Computed values

When Al4GeO2(AsO4)4 [P1] is calculated with DFT (r2SCAN), the density is 3.45 g/cm^3, the energy relative to competing phases is 22 meV per atom and the crystal binding energy relative to isolated atoms is 5.11 eV/atom.